Computed values

crystal & case & functional & remark & quadrupole coupling C_Q of ¹¹⁵In [MHz] & field-gradient asymmetry η \\
\hline
low-density amorphous InGaZnO4 (5.24 g/cm³) & In atom (bonded to 5 O; 3.43 Å from the defect) at interstitial H (charge +1; as a hydroxyl; nearest metals In at 2.4 Å, In at 2.6 Å, Ga at 2.9 Å, Ga at 3.0 Å and Zn at 3.2 Å) & r2SCAN meta-GGA & such values missed their lab check, which had only other elements; a learned potential made the glass & -134 & 0.85 \\